Calculated properties

K5InC3N6 (space group P1) by r2SCAN+rVV10 -> EST(h⁺) 0.75 eV, single-particle level of the hole polaron measured from the VBM 1.79 eV
AgAl(CO3)(OH)2 (space group Imma) by r2SCAN+rVV10 -> EST(h⁺) 0.98 eV, single-particle level of the hole polaron measured from the VBM 2.34 eV
Na2TeO2F4 (space group P4_2/mnm) by r2SCAN+rVV10 -> EST(h⁺) 1.20 eV, single-particle level of the hole polaron measured from the VBM 2.88 eV
Al11LiNa10O22 (space group Cm) by r²SCAN -> EST(h⁺) 1.02 eV, single-particle level of the hole polaron measured from the VBM 2.18 eV
ZnV2O6 (space group Cmce) by r²SCAN -> EST(h⁺) 0.34 eV, single-particle level of the hole polaron measured from the VBM 1.70 eV
α-MgH2 (space group P42/mnm) by r²SCAN -> EST(h⁺) 0.53 eV, single-particle level of the hole polaron measured from the VBM 3.60 eV
KNaGe2O5 (space group P21/c) by r²SCAN -> EST(h⁺) 1.04 eV, single-particle level of the hole polaron measured from the VBM 2.30 eV
AlMgKH6 (space group P-31c) by r²SCAN -> EST(h⁺) 0.65 eV, single-particle level of the hole polaron measured from the VBM 2.18 eV
Sn(PO4)(OH)·H2O (space group P-1) by r2SCAN+rVV10 -> EST(h⁺) 1.32 eV, single-particle level of the hole polaron measured from the VBM 3.12 eV, depth of the small hole polaron state localised on oxygen 3.12 eV
olivine-type Ca2GeO4 by r²SCAN -> EST(h⁺) 0.78 eV, single-particle level of the hole polaron measured from the VBM 2.04 eV
AlCuBr4 (space group P-42c) by r2SCAN+rVV10 -> EST(h⁺) 0.01 eV, single-particle level of the hole polaron measured from the VBM 0.23 eV
VInO4 (space group Cmcm) by r²SCAN -> EST(h⁺) 0.34 eV, single-particle level of the hole polaron measured from the VBM 1.20 eV
Mg2As2O7 (space group P2_1/c) by r²SCAN -> EST(h⁺) 0.95 eV, single-particle level of the hole polaron measured from the VBM 2.40 eV, depth of the small hole polaron state localised on oxygen 2.40 eV
KBa3Si5B7O24 (space group P3) by r²SCAN -> EST(h⁺) 0.60 eV, single-particle level of the hole polaron measured from the VBM 2.75 eV
rutile HfO2 by r²SCAN -> EST(h⁺) 0.31 eV, single-particle level of the hole polaron measured from the VBM 1.48 eV
SiO2 (space group C2/m) by r2SCAN+rVV10 -> EST(h⁺) 0.68 eV, single-particle level of the hole polaron measured from the VBM 2.13 eV
RbCsTe2O2F10 (space group P1) by r²SCAN -> EST(h⁺) 1.48 eV, single-particle level of the hole polaron measured from the VBM 3.00 eV
Zn4K8Ge4O15 (space group P2_1) by r²SCAN -> EST(h⁺) 0.96 eV, single-particle level of the hole polaron measured from the VBM 2.14 eV
TaAlPbCaO6 (space group R3) by r²SCAN -> EST(h⁺) 0.49 eV, single-particle level of the hole polaron measured from the VBM 1.29 eV
WBeO4 (space group P6_3mc) by r²SCAN -> EST(h⁺) 0.42 eV, single-particle level of the hole polaron measured from the VBM 1.13 eV
Ca8Ga12O27 (space group R3m) by r²SCAN -> EST(h⁺) 1.53 eV, single-particle level of the hole polaron measured from the VBM 3.07 eV, depth of the small hole polaron state localised on oxygen 3.07 eV
Tl2Se2O7 (space group C2/c) by r2SCAN+rVV10 -> EST(h⁺) 0.61 eV, single-particle level of the hole polaron measured from the VBM 1.64 eV
MgO by r2SCAN+rVV10 -> EST(h⁺) 0.31 eV, single-particle level of the hole polaron measured from the VBM 1.06 eV
InSeF (space group C2/m) by r2SCAN+rVV10 (remark: no self-trapped carrier was found) -> EST(h⁺) 0.00 eV
Sn3HfF12 (space group P-1) by r²SCAN -> EST(h⁺) 1.70 eV, single-particle level of the hole polaron measured from the VBM 3.45 eV
ZnY2F8 (space group P2_1/c) by r²SCAN -> EST(h⁺) 1.68 eV, single-particle level of the hole polaron measured from the VBM 3.58 eV
Al2BaSe4 (space group I-4) by r2SCAN+rVV10 -> EST(h⁺) 0.23 eV, single-particle level of the hole polaron measured from the VBM 1.14 eV
K5H(CN2)2 (space group P4/ncc) by r2SCAN+rVV10 -> EST(h⁺) 0.55 eV, single-particle level of the hole polaron measured from the VBM 1.31 eV
N3H12RbSn4Cl8F4 (space group P1) by r²SCAN -> EST(h⁺) 0.87 eV, single-particle level of the hole polaron measured from the VBM 2.19 eV
InZnF3 (space group Pm-3m) by r2SCAN+rVV10 -> EST(h⁺) 1.08 eV, single-particle level of the hole polaron measured from the VBM 2.60 eV
otavite (CdCO3) (space group R-3c) by r²SCAN -> EST(h⁺) 0.49 eV, single-particle level of the hole polaron measured from the VBM 1.37 eV
ScK3Br6 (space group C2/c) by r2SCAN+rVV10 -> EST(h⁺) 0.88 eV, single-particle level of the hole polaron measured from the VBM 2.33 eV